Q: What does r²SCAN give for tetragonal Mn2FeRu(213) surface [I4/mmm]?
A: The work function is 4.20 eV.